Compound; Space group; Case; Theory; Result
Zr2GaGeTe2; P-4m2, #115; -; PBEsol, harmonic; "PBEsol frequency of the lowest zone-center optical mode (imaginary given as negative) 95 1/cm; ω_max(Γ) (PBEsol, no NAC) 222 1/cm; lowest phonon frequency at cell-doubling q-points (PBEsol, negative if imaginary) 55 1/cm; largest imaginary phonon frequency from PBEsol (shown as negative, 0 if none) 0 1/cm; maximum lattice vibrational frequency at the PBEsol level 225 1/cm; centroid of the PBEsol phonon density of states 152 1/cm"
BaPtP; P-6m2; -; PBEsol, harmonic; "PBEsol frequency of the lowest zone-center optical mode (imaginary given as negative) 87 1/cm; ω_max(Γ) (PBEsol, no NAC) 296 1/cm; lowest phonon frequency at cell-doubling q-points (PBEsol, negative if imaginary) 57 1/cm; largest imaginary phonon frequency from PBEsol (shown as negative, 0 if none) 0 1/cm; maximum lattice vibrational frequency at the PBEsol level 326 1/cm; centroid of the PBEsol phonon density of states 134 1/cm"
nickel cobalt manganese oxide (NiCoMn2O6); R3, #146; -; PBEsol, harmonic; "PBEsol frequency of the lowest zone-center optical mode (imaginary given as negative) 180 1/cm; ω_max(Γ) (PBEsol, no NAC) 627 1/cm; lowest phonon frequency at cell-doubling q-points (PBEsol, negative if imaginary) 114 1/cm; largest imaginary phonon frequency from PBEsol (shown as negative, 0 if none) 0 1/cm; maximum lattice vibrational frequency at the PBEsol level 639 1/cm; centroid of the PBEsol phonon density of states 384 1/cm"
LiZnGa; P-6m2; -; PBEsol, harmonic; "PBEsol frequency of the lowest zone-center optical mode (imaginary given as negative) 61 1/cm; ω_max(Γ) (PBEsol, no NAC) 295 1/cm; lowest phonon frequency at cell-doubling q-points (PBEsol, negative if imaginary) 41 1/cm; largest imaginary phonon frequency from PBEsol (shown as negative, 0 if none) 0 1/cm; maximum lattice vibrational frequency at the PBEsol level 377 1/cm; centroid of the PBEsol phonon density of states 182 1/cm"
ScKH2O; P4/mmm, #123; -; PBEsol, harmonic; "PBEsol frequency of the lowest zone-center optical mode (imaginary given as negative) 120 1/cm; ω_max(Γ) (PBEsol, no NAC) 1238 1/cm; lowest phonon frequency at cell-doubling q-points (PBEsol, negative if imaginary) 92 1/cm; largest imaginary phonon frequency from PBEsol (shown as negative, 0 if none) 0 1/cm; maximum lattice vibrational frequency at the PBEsol level 1526 1/cm; centroid of the PBEsol phonon density of states 474 1/cm"
Pa-Os-Sn compound PaOsSn; P-62m, #189; element: Sn; PBEsol, harmonic; "PBEsol frequency of the lowest zone-center optical mode (imaginary given as negative) 75 1/cm; ω_max(Γ) (PBEsol, no NAC) 207 1/cm; lowest phonon frequency at cell-doubling q-points (PBEsol, negative if imaginary) 42 1/cm; largest imaginary phonon frequency from PBEsol (shown as negative, 0 if none) 0 1/cm; maximum lattice vibrational frequency at the PBEsol level 224 1/cm; centroid of the PBEsol phonon density of states 120 1/cm"
Li4Hf16Pd17Sn17; I-4; element: Sn; PBEsol, harmonic; "PBEsol frequency of the lowest zone-center optical mode (imaginary given as negative) 58 1/cm; ω_max(Γ) (PBEsol, no NAC) 465 1/cm; lowest phonon frequency at cell-doubling q-points (PBEsol, negative if imaginary) 31 1/cm; largest imaginary phonon frequency from PBEsol (shown as negative, 0 if none) 0 1/cm; maximum lattice vibrational frequency at the PBEsol level 466 1/cm; centroid of the PBEsol phonon density of states 156 1/cm"
Sr-Ag-Sn compound SrAg2Sn2; I4/mmm, #139; element: Sr; PBEsol, harmonic; "PBEsol frequency of the lowest zone-center optical mode (imaginary given as negative) -13 1/cm; ω_max(Γ) (PBEsol, no NAC) 174 1/cm; lowest phonon frequency at cell-doubling q-points (PBEsol, negative if imaginary) -8 1/cm; largest imaginary phonon frequency from PBEsol (shown as negative, 0 if none) -13 1/cm; maximum lattice vibrational frequency at the PBEsol level 187 1/cm"
ruthenium copper antimonide (Ru2CuSb); Fm-3m, #225; element: Sb; PBEsol, harmonic; "PBEsol frequency of the lowest zone-center optical mode (imaginary given as negative) 139 1/cm; ω_max(Γ) (PBEsol, no NAC) 222 1/cm; lowest phonon frequency at cell-doubling q-points (PBEsol, negative if imaginary) 74 1/cm; largest imaginary phonon frequency from PBEsol (shown as negative, 0 if none) 0 1/cm; maximum lattice vibrational frequency at the PBEsol level 246 1/cm; centroid of the PBEsol phonon density of states 160 1/cm"
CaY2Co2; R-3m; element: Ca; PBEsol, harmonic; "PBEsol frequency of the lowest zone-center optical mode (imaginary given as negative) 55 1/cm; ω_max(Γ) (PBEsol, no NAC) 272 1/cm; lowest phonon frequency at cell-doubling q-points (PBEsol, negative if imaginary) 19 1/cm; largest imaginary phonon frequency from PBEsol (shown as negative, 0 if none) 0 1/cm; maximum lattice vibrational frequency at the PBEsol level 277 1/cm; centroid of the PBEsol phonon density of states 147 1/cm"
Pr-Pd-Bi compound PrPd2Bi; Fm-3m, #225; -; PBEsol, harmonic; "PBEsol frequency of the lowest zone-center optical mode (imaginary given as negative) 67 1/cm; ω_max(Γ) (PBEsol, no NAC) 127 1/cm; lowest phonon frequency at cell-doubling q-points (PBEsol, negative if imaginary) -41 1/cm; largest imaginary phonon frequency from PBEsol (shown as negative, 0 if none) -41 1/cm; maximum lattice vibrational frequency at the PBEsol level 139 1/cm"
calcium nickel iron oxide (Ca2NiFeO6); R-3, #148; -; PBEsol, harmonic; "PBEsol frequency of the lowest zone-center optical mode (imaginary given as negative) 49 1/cm; ω_max(Γ) (PBEsol, no NAC) 660 1/cm; lowest phonon frequency at cell-doubling q-points (PBEsol, negative if imaginary) 68 1/cm; largest imaginary phonon frequency from PBEsol (shown as negative, 0 if none) 0 1/cm; maximum lattice vibrational frequency at the PBEsol level 660 1/cm; centroid of the PBEsol phonon density of states 313 1/cm"
Na2SrHgSb2; Pmc21; element: Hg; PBEsol, harmonic; "PBEsol frequency of the lowest zone-center optical mode (imaginary given as negative) 35 1/cm; ω_max(Γ) (PBEsol, no NAC) 189 1/cm; lowest phonon frequency at cell-doubling q-points (PBEsol, negative if imaginary) 14 1/cm; largest imaginary phonon frequency from PBEsol (shown as negative, 0 if none) 0 1/cm; maximum lattice vibrational frequency at the PBEsol level 196 1/cm; centroid of the PBEsol phonon density of states 101 1/cm"
BiAgOSe; P4/nmm, #129; -; PBEsol, harmonic; "PBEsol frequency of the lowest zone-center optical mode (imaginary given as negative) 39 1/cm; ω_max(Γ) (PBEsol, no NAC) 397 1/cm; lowest phonon frequency at cell-doubling q-points (PBEsol, negative if imaginary) 20 1/cm; largest imaginary phonon frequency from PBEsol (shown as negative, 0 if none) 0 1/cm; PBEsol wavenumber of the highest phonon mode 467 1/cm; centroid of the PBEsol phonon density of states 159 1/cm"
LiNi3O4; Pm-3m; -; PBEsol, harmonic; "PBEsol frequency of the lowest zone-center optical mode (imaginary given as negative) 142 1/cm; ω_max(Γ) (PBEsol, no NAC) 475 1/cm; lowest phonon frequency at cell-doubling q-points (PBEsol, negative if imaginary) 125 1/cm; largest imaginary phonon frequency from PBEsol (shown as negative, 0 if none) 0 1/cm; maximum lattice vibrational frequency at the PBEsol level 475 1/cm; centroid of the PBEsol phonon density of states 305 1/cm"
chalcopyrite MgSiAs2; I-42d, #122; -; PBEsol, harmonic; "PBEsol frequency of the lowest zone-center optical mode (imaginary given as negative) 71 1/cm; ω_max(Γ) (PBEsol, no NAC) 389 1/cm; lowest phonon frequency at cell-doubling q-points (PBEsol, negative if imaginary) 52 1/cm; largest imaginary phonon frequency from PBEsol (shown as negative, 0 if none) 0 1/cm; PBEsol wavenumber of the highest phonon mode 418 1/cm; centroid of the PBEsol phonon density of states 221 1/cm"
half-Heusler MgLiSb; F-43m, #216; element: Sb; PBEsol, harmonic; "PBEsol frequency of the lowest zone-center optical mode (imaginary given as negative) 218 1/cm; ω_max(Γ) (PBEsol, no NAC) 277 1/cm; lowest phonon frequency at cell-doubling q-points (PBEsol, negative if imaginary) 55 1/cm; largest imaginary phonon frequency from PBEsol (shown as negative, 0 if none) 0 1/cm; maximum lattice vibrational frequency at the PBEsol level 348 1/cm; centroid of the PBEsol phonon density of states 193 1/cm"
PdBeSi3; P-4m2; -; PBEsol, harmonic; "PBEsol frequency of the lowest zone-center optical mode (imaginary given as negative) 59 1/cm; ω_max(Γ) (PBEsol, no NAC) 456 1/cm; lowest phonon frequency at cell-doubling q-points (PBEsol, negative if imaginary) -121 1/cm; largest imaginary phonon frequency from PBEsol (shown as negative, 0 if none) -121 1/cm; maximum lattice vibrational frequency at the PBEsol level 495 1/cm"
B2 RhSc; -; -; PBEsol, harmonic; "PBEsol frequency of the lowest zone-center optical mode (imaginary given as negative) 196 1/cm; ω_max(Γ) (PBEsol, no NAC) 196 1/cm; lowest phonon frequency at cell-doubling q-points (PBEsol, negative if imaginary) 131 1/cm; largest imaginary phonon frequency from PBEsol (shown as negative, 0 if none) 0 1/cm; maximum lattice vibrational frequency at the PBEsol level 329 1/cm; centroid of the PBEsol phonon density of states 178 1/cm"
YSe2; P4/nmm; -; PBEsol, harmonic; "PBEsol frequency of the lowest zone-center optical mode (imaginary given as negative) 84 1/cm; ω_max(Γ) (PBEsol, no NAC) 216 1/cm; lowest phonon frequency at cell-doubling q-points (PBEsol, negative if imaginary) -61 1/cm; largest imaginary phonon frequency from PBEsol (shown as negative, 0 if none) -61 1/cm; maximum lattice vibrational frequency at the PBEsol level 216 1/cm"
perovskite MoNaO3; -; element: Na; PBEsol, harmonic; "PBEsol frequency of the lowest zone-center optical mode (imaginary given as negative) 116 1/cm; ω_max(Γ) (PBEsol, no NAC) 630 1/cm; lowest phonon frequency at cell-doubling q-points (PBEsol, negative if imaginary) -72 1/cm; largest imaginary phonon frequency from PBEsol (shown as negative, 0 if none) -72 1/cm; maximum lattice vibrational frequency at the PBEsol level 863 1/cm; wavenumber of the octahedral tilting phonon from DFT-PBEsol (imaginary modes listed as negative) -56 1/cm"
potassium sodium beryllium fluoride (KNaBe2F6); P1, #1; -; PBEsol, harmonic; "PBEsol frequency of the lowest zone-center optical mode (imaginary given as negative) 59 1/cm; ω_max(Γ) (PBEsol, no NAC) 907 1/cm; lowest phonon frequency at cell-doubling q-points (PBEsol, negative if imaginary) 28 1/cm; largest imaginary phonon frequency from PBEsol (shown as negative, 0 if none) 0 1/cm; maximum lattice vibrational frequency at the PBEsol level 983 1/cm; centroid of the PBEsol phonon density of states 343 1/cm"
potassium cadmium arsenide (KCd4As3); P4/mmm, #123; element: K; PBEsol, harmonic; "PBEsol frequency of the lowest zone-center optical mode (imaginary given as negative) 40 1/cm; ω_max(Γ) (PBEsol, no NAC) 179 1/cm; lowest phonon frequency at cell-doubling q-points (PBEsol, negative if imaginary) 8 1/cm; largest imaginary phonon frequency from PBEsol (shown as negative, 0 if none) 0 1/cm; maximum lattice vibrational frequency at the PBEsol level 186 1/cm; centroid of the PBEsol phonon density of states 100 1/cm"
V4CrCN4; Amm2, #38; -; PBEsol, harmonic; "PBEsol frequency of the lowest zone-center optical mode (imaginary given as negative) 160 1/cm; ω_max(Γ) (PBEsol, no NAC) 717 1/cm; lowest phonon frequency at cell-doubling q-points (PBEsol, negative if imaginary) 81 1/cm; largest imaginary phonon frequency from PBEsol (shown as negative, 0 if none) 0 1/cm; maximum lattice vibrational frequency at the PBEsol level 735 1/cm; centroid of the PBEsol phonon density of states 485 1/cm"
yttrium palladium germanide (YPd2Ge2); I4/mmm, #139; element: Ge; PBEsol, harmonic; "PBEsol frequency of the lowest zone-center optical mode (imaginary given as negative) 81 1/cm; ω_max(Γ) (PBEsol, no NAC) 272 1/cm; lowest phonon frequency at cell-doubling q-points (PBEsol, negative if imaginary) 54 1/cm; largest imaginary phonon frequency from PBEsol (shown as negative, 0 if none) 0 1/cm; maximum lattice vibrational frequency at the PBEsol level 280 1/cm; centroid of the PBEsol phonon density of states 144 1/cm"
Lu2GeTe4; Fd-3m, #227; -; PBEsol, harmonic; "PBEsol frequency of the lowest zone-center optical mode (imaginary given as negative) 35 1/cm; ω_max(Γ) (PBEsol, no NAC) 164 1/cm; lowest phonon frequency at cell-doubling q-points (PBEsol, negative if imaginary) 14 1/cm; largest imaginary phonon frequency from PBEsol (shown as negative, 0 if none) 0 1/cm; maximum lattice vibrational frequency at the PBEsol level 174 1/cm; centroid of the PBEsol phonon density of states 98 1/cm"
HfAuAl; P-62m; element: Au; PBEsol, harmonic; "PBEsol frequency of the lowest zone-center optical mode (imaginary given as negative) 77 1/cm; ω_max(Γ) (PBEsol, no NAC) 337 1/cm; lowest phonon frequency at cell-doubling q-points (PBEsol, negative if imaginary) 51 1/cm; largest imaginary phonon frequency from PBEsol (shown as negative, 0 if none) 0 1/cm; maximum lattice vibrational frequency at the PBEsol level 348 1/cm; centroid of the PBEsol phonon density of states 158 1/cm"
Mg-Ga compound MgGa2; P6_3/mmc, #194; at: M; PBEsol, harmonic; "PBEsol frequency of the lowest zone-center optical mode (imaginary given as negative) 88 1/cm; ω_max(Γ) (PBEsol, no NAC) 220 1/cm; lowest phonon frequency at cell-doubling q-points (PBEsol, negative if imaginary) 2 1/cm; largest imaginary phonon frequency from PBEsol (shown as negative, 0 if none) 0 1/cm; maximum lattice vibrational frequency at the PBEsol level 241 1/cm; centroid of the PBEsol phonon density of states 145 1/cm"
B2 RhZr; -; -; PBEsol, harmonic; "PBEsol frequency of the lowest zone-center optical mode (imaginary given as negative) 163 1/cm; ω_max(Γ) (PBEsol, no NAC) 163 1/cm; lowest phonon frequency at cell-doubling q-points (PBEsol, negative if imaginary) 57 1/cm; largest imaginary phonon frequency (PBEsol, given as negative, 0 if none) -40 1/cm; maximum lattice vibrational frequency at the PBEsol level 229 1/cm"
rocksalt SnAs; -; -; PBEsol, harmonic; "PBEsol frequency of the lowest zone-center optical mode (imaginary given as negative) 97 1/cm; ω_max(Γ) (PBEsol, no NAC) 97 1/cm; lowest phonon frequency at cell-doubling q-points (PBEsol, negative if imaginary) 43 1/cm; largest imaginary phonon frequency from PBEsol (shown as negative, 0 if none) 0 1/cm; maximum lattice vibrational frequency at the PBEsol level 163 1/cm; centroid of the PBEsol phonon density of states 111 1/cm"
barium silver copper sulfide (BaAg3CuS3); Cmcm, #63; element: Cu; PBEsol, harmonic; "PBEsol frequency of the lowest zone-center optical mode (imaginary given as negative) 34 1/cm; ω_max(Γ) (PBEsol, no NAC) 380 1/cm; lowest phonon frequency at cell-doubling q-points (PBEsol, negative if imaginary) -16 1/cm; largest imaginary phonon frequency from PBEsol (shown as negative, 0 if none) -16 1/cm; maximum lattice vibrational frequency at the PBEsol level 390 1/cm"
lithium thallium mercury telluride (LiTlHgTe2); I-4m2, #119; element: Tl; PBEsol, harmonic; "PBEsol frequency of the lowest zone-center optical mode (imaginary given as negative) 22 1/cm; ω_max(Γ) (PBEsol, no NAC) 265 1/cm; lowest phonon frequency at cell-doubling q-points (PBEsol, negative if imaginary) 13 1/cm; largest imaginary phonon frequency from PBEsol (shown as negative, 0 if none) 0 1/cm; maximum lattice vibrational frequency at the PBEsol level 282 1/cm; centroid of the PBEsol phonon density of states 102 1/cm"